{"formula": "TiIn7As5Sb3", "sg": "Cm", "case": "closely spaced dopants", "xc": "r2SCAN+D3(BJ)", "cell spin magnetic moment [Bohr magnetons]": 1.926, "maximum local spin moment [Bohr magnetons]": 0.847}
{"formula": "Ti3Nb2", "sg": "I4/mmm", "case": "neutral Ti vacancy defect (next to 5 Nb and 5 Ti), 25-atom supercell", "xc": "hybrid DFT (HSE06)", "average DOS within approximately ±0.4 eV of the Fermi level [states/eV per atom]": 0.978}
{"formula": "AgCuF3(001) surface", "sg": "Pnma", "case": "11.0 Å thick", "xc": "AM05", "remark": "doubtful: it includes the strain energy of another functional's geometry", "surface energy σ [J m-2]": 0.4}
{"formula": "Zr2Ti3VC6", "sg": "P4/mmm", "xc": "r2SCAN+SOC", "average DOS within approximately ±0.4 eV of the Fermi level [states/eV per atom]": 0.262}
{"formula": "Ti2TaSn", "sg": "P4_2/mmc", "case": "Mn substitutional on Ti, 1/16 substitution", "xc": "r2SCAN+rVV10", "DOS spin polarization near E_F [%]": -3.63, "maximum local spin moment [Bohr magnetons]": 3.593}
{"formula": "Ti2Ni2Al(100) surface", "sg": "P4/mbm", "case": "10.1 Å thick", "xc": "HSEsol", "work function Φ [eV]": 3.9}
{"formula": "Li2SrSe2(11-20) surface", "sg": "P-3m1", "case": "10.7 Å thick", "xc": "SG4", "calculated E_g^dir [eV]": 2.717}
{"formula": "Au4Ag7Sb", "sg": "C2/m", "case": "neutral Ag vacancy defect (site 3 of 4), 36-atom simulation cell, with respect to the elemental phases", "xc": "MACE-MPA-0 (machine-learned potential)", "E_form [eV]": 0.2}
{"formula": "GeSi13", "sg": "R3m", "case": "neutral Xe in an interstitial position, 42-atom supercell", "xc": "DFT (LDA)", "calculated E_gap (HOMO-LUMO) [eV]": 0.000}
{"formula": "Na2Li3RuO4", "sg": "C2", "xc": "DFT (PBEsol)", "V/N [Å^3/atom]": 12}
{"formula": "Y2CS(11-20) surface", "sg": "P6_3/mmc", "case": "3.7 Å thick", "xc": "DFT (PBEsol)", "surface energy σ [J m-2]": 1.2}
{"formula": "Ba7Al13", "sg": "P-3m1", "case": "Si substituting for Al (6-fold site), 1 in 26", "xc": "optPBE-vdW", "remark": "doubtful: it includes the strain energy of another functional's geometry", "energy of substitution [eV]": 0.1}
{"formula": "HfZr2SSe5", "sg": "P3m1", "case": "Br substitutional on Se (site 3 of 5), 1/20 substitution", "xc": "r2SCAN+D3(BJ)", "length of lattice vector a [Å]": 3.747, "unit cell dimension c [Å]": 18.42, "avg. dopant–NN distance (3 neighbors) [Å]": 2.787, "per-atom volume change ΔV/V_0 [%]": -0.209}
{"formula": "Zr2N(101) surface", "sg": "I4_1/amd", "case": "8.1 Å thick", "xc": "r2SCAN+rVV10", "work function Φ [eV]": 3.1}
{"formula": "LaCuIrGe2", "sg": "I-4m2", "case": "Co substitutional on Ir, 1/5 substitution", "xc": "DFT (r2SCAN)", "average DOS within approximately ±0.4 eV of the Fermi level [states/eV per atom]": 0.568, "DOS spin polarization near E_F [%]": -3.03, "cell spin magnetic moment [Bohr magnetons]": 1.677, "maximum local spin moment [Bohr magnetons]": 1.693}
{"formula": "Ga2Se3", "sg": "C2/m", "case": "isolated sheet, N = 2 layers", "xc": "rVV10", "cleaving energy [J m-2]": 0.3}